First-principles data

When Nb5Ge (space group Cmmm) is calculated with DFT-r2SCAN, the calculated band gap is 0.00 eV.